First-principles data

When an O atom (bonded to 3 Ga; 1.62 Å from the defect) at an O vacancy holding two H (charge +2; as one H on metal and a hydroxyl; the missing O was bonded to 1 In and 2 Ga; nearest metals Ga at 1.8 Å, Ga at 1.9 Å, In at 2.5 Å, Ga at 3.2 Å and Ga at 3.6 Å) in a-In-Ga-O (cation ratio In:Ga = 1:5) is calculated with r²SCAN (remark: such values missed their lab check; a learned potential made the glass), the NQCC C_Q for ¹⁷O is 2.71 MHz and the electric field gradient asymmetry parameter is 0.32.
When interstitial C next to interstitial O in 4H-SiC in P63mc (net spin 0 μB at charge 0 and 1 μB at charge -1, in a metastable form at charge 0) is calculated with DD-r²SCAN (remark: such values missed their lab check), the E$_{em}$^vert (e⁻ capture, initial q = 0) is 1.06 eV, the vertical photoionization energy for electron emission from charge state -1 is 2.06 eV, the vertical photoluminescence energy for hole capture at charge -1 is 1.45 eV and the Franck-Condon photoionization energy for hole release from charge 0 is 2.44 eV.
When Cr dissolved interstitially in amorphous silicon nitride SiN:H with 20% H (total charge 0, sample mean over the set of cells) is calculated with DD-PBE0 on r²SCAN geometries (remark: not checked against measurements; the glass is a bond-switching model; a lower path may be missing; the guest binds to a flaw of the glass in some cells), the E$_{m}$ for migration 10 Å away from the lowest-energy site is 2.73 eV.
When V_Ga + H near the Al$_{2}$SiO$_{5}$/GaN(0001) interface (3.5 Å inside GaN from interface 1, Al$_{2}$SiO$_{5}$/GaN on the (0001) Ga face) is calculated with HSE (remark: one site in one model; a broken-symmetry spin state; this method missed its lab check), the a$_{iso}$ (14N, atom with the most spin, q = +1) is 31.3 MHz.
We ran r²SCAN on Mn on a Si site at the Si-terminated CoSi$_{2}$(111)/N-terminated wurtzite AlN(000-1) coincidence interface (ground-state solute site, one solute per 1.10 nm² of interface, lattice-matched at 9:13 surface cells with a 13.9° twist, AlN strained by 0.7% and 0.7%) (remark: an idealized interface, with no sites tried inside the AlN) and found that its atomic volume of the Mn solute (Voronoi) is 12.7 Å³.
We ran RPBE at r²SCAN's lattice on a C$_\text{Al}$-C$_\text{O}$ pair in α-aluminium oxide in No. 167 (charge 0, C1 symmetry, local vibrational mode: the 2nd highest of 3) (remark: its lab check passed, but had no case like this) and found that its vibrational frequency in the harmonic approximation is 1073 cm-1.
We ran r²SCAN on a dangling bond of Si3≡C• type near the Al$_{2}$O$_{3}$/4H-SiC(0001) interface (0.9 Å into the 4H-SiC from interface 2, the C face, (000-1), of 4H-SiC against Al2O3, total charge +1, reaction: among the atoms of C-H + H on an anion, a step that breaks C-H, C-Al, O-Al and O-H and forms C-H, C-H, O-Al, Al-O, O-Al, Al-H and Al-O) (remark: one path at one site in one model; not checked against measurements) and found that its initial-state total energy relative to the neutral dangling bond plus H$_{2}$ in the gas phase plus a hole at the 4H-SiC valence-band top is -2.92 eV and its reaction energy to the final state, referenced to neutral DB + free H$_{2}$ molecule + h⁺ at E$_{V}$ of 4H-SiC is -2.04 eV.
We ran DD-PBE0 on HSE06 geometries on Sr$_\text{Ga}$ in wurtzite gallium(III) nitride (charge +1, spin 1, about Cs symmetry, nucleus: Ga with 4 N at 1.93 to 1.95 Å, 4.64 Å from the atom with the most spin, mean of 2 alike) and found that its ⁶⁹Ga quadrupole coupling constant is -5.81 MHz and its Voronoi spin population of the atom is 0.004 electrons.
When Si–Ge scission in SiGe by F⁻(aq) with NH$_{4}$⁺(aq) (cluster model: SiH(GeH$_{3}$)(OH)-GeH$_{3}$) (3 additional explicit water molecules, 1 M preassociated etchant, associative pathway) is calculated with r²SCAN-D4/SMD//B3LYP-D4 (remark: this method missed its lab check; ωB97M-V's barriers for Ge and SiGe are far above those from measured etch rates), the overall free-energy barrier ΔG‡ (25 °C, largest climb from the reactants or any earlier minimum) is 48.4 kJ/mol and the lg(k/s⁻¹) per bond from Eyring theory at 25 °C and c(preassociated etchant) = 1 mol/L is 4.3.
When ligand dissociation Rh(C$_{2}$H$_{4}$)$_{2}$(acac)* → acac* + Rh(C$_{2}$H$_{4}$)$_{2}$* on the (100) facet of Rh (acac: acetylacetonate) is calculated with rev-vdW-DF2 (remark: this method puts whole depositions too far uphill), the Δ$_{r}$E for separately adsorbed species is -0.73 eV.
When interstitial Ar in AuAl2 in Fm-3m (another low site, Ar takes a site of Al and pushes that atom out, Ar next to 4 Au and 7 Al, host Al displaced off the lattice sites, 0.39 Å from the nearest ideal Al site) is calculated with r²SCAN (remark: not checked against measurements), the energy relative to the most stable r2SCAN site (Ar with 8 Al and 6 Au neighbors) excluding zero-point energy is 0.09 eV.
We ran ωB97X-D3(BJ) on the transition state of the gas-phase oxidative addition WCp2 + GeH4 → WH(GeH3)Cp2 (singlet path) (remark: spin-contaminated) and found that its Ge-H distance (breaking bond) is 1.55 Å, its order of the breaking germanium-hydrogen bond from Mayer analysis is 0.84, its forming W–Ge bond length is 3.65 Å, its BO_Mayer(W–Ge) of the forming bond is 0.12, its forming W–H bond length is 2.43 Å and its BO_Mayer(W–H) of the forming bond is 0.11.
When the C_3≡C• centre near the SiO$_{2}$/diamond(111) interface (0.9 Å into the diamond from interface 1) is calculated with HISS (remark: one site in one model; shallow levels aren't counted), the stable charge with the Fermi level at the VBM of diamond is 1 e and the stable charge with the Fermi level at the CBM of diamond is -1 e.
When a Ge$_\text{La}$-O$_\text{i}$ pair in hexagonal lanthanum(III) oxide in No. 164 (charge 0, spin 1/2, about C1 symmetry, nucleus: La with 7 O at 2.36 to 2.72 Å, 2.63 Å from the atom with the most spin) is calculated with PBEsol on HSE06 geometries (remark: this charge is never the stable one; the isotropic part lacks core polarization), the isotropic hyperfine constant a$_{iso}$ of ¹³⁹La is -9.97 MHz and the ¹³⁹La dipolar hyperfine term A$_{dip}$ (A∥ = A$_{iso}$ + 2A_dip) is -0.94 MHz.
We ran r²SCAN+rVV10 on a single In adatom on TiN(111), with a full layer of O in the places of the next N (remark: an idealized termination) and found that its distance to the closest O atom at the energetically most favorable site is 2.49 Å, its elevation above the unadsorbed surface's outermost atom at the energetically lowest site is 1.93 Å, its QTAIM (Bader) charge at the minimum-energy site is 0.84 e and its absolute Hirshfeld spin moment of the adatom at its most stable site is 0.00 μB.
When a single Pd adatom on monolayer 1T-ZrS2 is calculated with transition-state theory on PBEsol with r²SCAN+rVV10's prefactor (remark: the same calculation in r2SCAN+rVV10 missed its lab check on barriers), the single-path hopping rate in the most favorable direction at 25 °C is 0.00052 s⁻¹, the single-path hopping rate in the most favorable direction at 100 °C is 0.77 s⁻¹, the single-path hopping rate in the most favorable direction at 250 °C is 3200 s⁻¹ and the single-path hopping rate in the most favorable direction at 400 °C is 320000 s⁻¹.
We ran r²SCAN on B on the Si site at the tetragonal MoSi$_{2}$(110)/Ti(0001) coincidence interface (most compressed Si site, 0.71 nm² per solute atom, 4:9 surface-cell supercell match, 0.1° in-plane twist, strain of 2.8% and 2.5% applied to Ti) (remark: not checked against measurements; an idealized interface, with no sites tried inside the Ti; a lower structure may exist; a lower, rearranged form isn't counted; the solute relaxes over 1 Å off that site) and found that its segregation energy from substitutional solution in the MoSi$_{2}$ bulk (negative when the solute is bound) is -1.10 eV.
When an extra Sb atom in amorphous W2C (relaxed from the largest voids, mean over sites) is calculated with r²SCAN (remark: not checked against measurements; a learned potential made the glass; an estimate, as the glass settled further at some sites), the insertion energy relative to bulk Sb is 2.70 eV.
When Rh$_\text{i}$ in beta-trisilicon tetranitride in No. 176 (charge -2, spin 1/2, about C3h symmetry, nucleus: N with 3 Si at 1.71 to 1.77 Å, 2.96 Å from the atom with the most spin, mean of 6 alike) is calculated with HSE (remark: this charge is never the stable one), the ¹⁴N HFC principal value A$_{ii}$ (lowest in magnitude) is 10.4 MHz, the ¹⁴N principal hyperfine coupling constant (middle by magnitude) is 10.4 MHz, the largest-magnitude principal value of the ¹⁴N hyperfine tensor is 14.9 MHz and the part of the ¹⁴N hyperfine constant a$_{iso}$ due to core-electron spin polarization is -1.26 MHz.
We ran r²SCAN+rVV10 on the reaction O-H* + SiBr4 → O-SiBr3* + HBr (first ligand exchange) on hydroxylated m-HfO$_{2}$(-111) surface with 2.3 nm⁻² terminal and 2.3 nm⁻² bridging OH (A$_{cell}$ = 1.31 nm²) (remark: charges from the smooth valence density) and found that its QTAIM charge on the reacting O atom at the transition state is -1.50 e, its QTAIM charge on the reacting H atom at the transition state is 0.66 e, its QTAIM charge on the reacting Si atom at the transition state is 2.60 e and its QTAIM charge on the reacting Br atom at the transition state is -0.60 e.
We ran HSE06 ΔSCF on an O atom (bonded to 3 Al at 1.77 to 1.92 Å; 3.2 Å from the defect's centre; 3.2 Å into the amorphous Al2O3 from the interface) at an O vacancy with added H (charge +1; 0.9 Å into the amorphous Al2O3 from the interface) in a stack of Al$_{2}$O$_{3}$ (amorphous) on Ga$_{2}$O$_{3}$(-201) (β phase) (remark: atoms' shifts narrowly missed their lab check; one small model of the interface; the glass has partly ordered; includes this model's interface dipole) and found that its O 1s binding-energy shift (ΔE$_{B}$) with respect to the average line in the β-Ga$_{2}$O$_{3}$ without the defect is 0.54 eV.
When a surface Ir atom (bonded to 9 Ir, and to C of the adsorbate; 0.2 Å above the adsorbate-free surface's top heavy atom) beside reacted Co(CO)3(NO) (split into C2CoNO3 (on Ir) and CO (on Ir)) on bare Ir(111) (coverage 0.98 per nm²) is calculated with PBEsol ΔSCF on r²SCAN+rVV10 geometries (remark: its lab check passed, but had no case like this; other products may be lower), the Ir 4f7/2 binding energy (referenced to the Fermi level, calibrated to one measured line) is 61.07 eV and the XPS chemical shift of Ir 4f7/2 from the substrate component is 0.26 eV.
We ran LC-ωPBE-D3(BJ)/SMD//B3LYP-D4 on the aqueous cleavage of the W-O bond of WO2(OH)-OWO2OH (a cluster model of WO3) by H3PO4 (1 further explicit water, etchant at 1 mol/L, a path on which the metal first binds the new group) (remark: this method missed its lab check; includes the metal's uptake of water; the metal may hold too few waters; forms with a further bridge, which can be much lower, were left out) and found that its Gibbs free energy of the reactant complex relative to the separated reactants at 25 °C is -14.6 kJ/mol, its G(TS1) − G(separated reactants) for W–O formation at 25 °C is -13.6 kJ/mol, its G$_{rel}$ of the 1st intermediate (intact bond, new metal-bound group other than H2O, T = 25 °C, referenced to separated reactants) is -35.0 kJ/mol, its Gibbs free energy of TS2 (W–O bond formation) relative to the separated reactants at 25 °C is -18.6 kJ/mol, its ΔG of the second intermediate vs. separated reactants (bond intact, new ligand other than H2O on the metal, 25 °C) is -24.5 kJ/mol and its TS3 free energy vs. free reactants (W-O bond rupture, 25 °C) is 3.3 kJ/mol.
We ran rev-vdW-DF2 on CH3CH(CH3)OH adsorbed on Ru(0001) precovered with 1.3 cod per nm² (1.59 nm² cell, cod: 1,5-cyclooctadiene) (remark: this method missed its lab check on clean surfaces) and found that its adsorption energy ΔE$_{ads}$ (exothermic negative) is -0.78 eV.